When LaPd2Si2 (space group I4/mmm) is calculated with PBEsol + Boltzmann transport (remark: the same calculation in r2SCAN missed its lab check), the phonon-limited electrical resistivity along a at 373 K is 34.4 μΩ-cm, the ρ_c(373 K), phonon-limited is 14.5 μΩ-cm and the direction-averaged phonon-limited resistivity at 373 K is 23.6 μΩ-cm.
We ran r²SCAN on r²SCAN+rVV10 geometries on the adsorbed product of the step O-Hf(C5H5)(NMe2)2* + O3 → O-Hf(C5H5)(NMe2)(NMeCH2-OOOH)* (earlier: HfCp(NMe2)3 binds at O-H and loses NMe2 as HNMe2) on (101) face of alpha-cristobalite SiO2 carrying 4.9 hydroxyls per square nanometre as single silanols (coverage 0.61 per nm²) (remark: the product may have lower forms) and found that its adsorbate-induced vacuum level shift relative to the adsorbate-free surface is -0.70 eV.
We ran transition-state theory on r²SCAN+rVV10 on the reaction Hacac → acac* + H* (by O-H scission, opening one of the surface's Si-Si bonds; Hacac = acetylacetone (enol)) on Si(100)-(2×1):H with one H per dimer atom (1.18 nm² cell, gas at 10 Pa) (remark: this method missed its lab check on sticking probabilities; the product can fall back, so it assumes a further step that takes 1 s; the saddle may be that of another motion; with estimated vibrations) and found that its lg(r_net / s⁻¹) per site, competing pathways excluded, T = 150 °C is -12.8, its lg(r_net / s⁻¹) per site, competing pathways excluded, T = 250 °C is -10.5, its lg(r_net / s⁻¹) per site, competing pathways excluded, T = 350 °C is -9.7 and its lg(r_net / s⁻¹) per site, competing pathways excluded, T = 450 °C is -10.1.
When the reaction Ir(EtCp)(chd)* → Ir(EtCp)* + chd* on Ir(111) precovered with 1.2 (EtCp) per nm² (1.61 nm² cell, chd: 1,3-cyclohexadiene) is calculated with harmonic transition-state theory on RPBE//rev-vdW-DF2 (remark: may be too fast, as any rise to the separated fragments isn't counted), the log10 of the unblocked reaction probability per gas-surface encounter at 300 °C (no blocking by the layer) is -47.0.
We ran RPBE//rev-vdW-DF2 on Si3H8 adsorbed on Ru/Si-terminated CsCl-type RuSi(110) precovered with 1.2 dmbd per nm² (1.7 nm² cell, dmbd: 2,3-dimethylbutadiene) (remark: the same calculation in rev-vdW-DF2 missed its lab check on clean surfaces; an adsorbate has partly split; it may split as it lands) and found that its adsorption energy ΔE_ads (exothermic negative) is -2.04 eV.
We ran harmonic transition-state theory on rev-vdW-DF2 on the surface reaction MoN(CO)(ads) → MoN(ads) + CO(ads) on Mo/N-terminated β-Mo2N(001) (remark: this method missed its lab check on barriers; the saddle is mainly another motion than the bond's breaking) and found that its log10 of the forward rate constant in s⁻¹ at 200 °C is 10.3, its log10 of the forward rate constant in s⁻¹ at 300 °C is 10.8, its log10 of the forward rate constant in s⁻¹ at 400 °C is 11.1 and its 300 °C reverse rate constant per site at unit coverages, log10(k/s⁻¹) is 10.6.
We ran hybrid DFT (HSE06) on a chromium dopant on a hafnium site (CrHf) in m-hafnium oxide (in its lowest form at each charge) (remark: not checked against measurements) and found that its Ω_rel for q = -1 with E_F at the valence-band maximum is -2.4 Å3 and its Ω_rel for q = -1 with E_F at the conduction-band minimum is -2.5 Å3.
When a sodium dopant on a gallium site (NaGa) in indium gallium zinc oxide (space group R3m) (ordered model, charge -2, no free-carrier scattering, 1e20 defects/cm³, averaged over directions) is calculated with PBEsol (partly with r²SCAN force constants) + T-matrix and Boltzmann transport (remark: the same calculation in r2SCAN missed its lab check on dopants that give free carriers; the real, disordered material conducts heat much less well), the lattice thermal conductivity at 300 K with defect scattering from the mass difference only is 22.7 W/(m K).
We ran r²SCAN on r²SCAN+rVV10 geometries on Al_Hf–V_O complex at the 180° (010) domain wall in orthorhombic Pca2_1 HfO2 (with the tetragonal pattern kept and the polar layers in register, charge +1, defect at (0, 0, 0) and (0.25, -0.25, -0.25) of the non-polar parent's cell, 3-fold O site, one defect per 53 Å² of wall) (remark: not checked against measurements; uncorrected for its images' field, which can attract the wall) and found that its defect binding energy at the domain wall, where positive values favor binding is 0.260 eV and its abs(ΔE) between the two domains is 0.141 eV.
We ran transition-state theory on RPBE on Cu_1 on Ni(111) (remark: the same calculation in r2SCAN+rVV10 missed its lab check on barriers; only a scale, as the barrier is under 3 kT) and found that its hop frequency per pathway in the easiest direction at 25 °C is 1.4e+11 s⁻¹, its hop frequency per pathway in the easiest direction at 100 °C is 2.3e+11 s⁻¹, its hop frequency per pathway in the easiest direction at 250 °C is 4.1e+11 s⁻¹ and its hop frequency per pathway in the easiest direction at 400 °C is 5.7e+11 s⁻¹.
When vacancy-compensated Sc-doped HfO2 (monoclinic, P21/c) with 12.5% Sc on cation sites and 3.12% vacancies on O sites (clamped to the polar phase's (001) plane at -2% biaxial strain, in its own lowest orientation, one quasi-random Hf28Sc4O62 cell) is calculated with HSE06 on r²SCAN+rVV10 geometries (remark: not checked against measurements), the theoretical E_g (counting any defect levels) is 5.17 eV.
When gaseous SnF3I (name: trifluoroiodotin) is calculated with CCSD(T)//ωB97X-D3(BJ) (remark: not checked against measurements; probably a little low, as the bonds to iodine come out too short), the vertical electron affinity (VEA) is 1.39 eV and the vertical detachment energy (VDE) of the anion is 3.59 eV.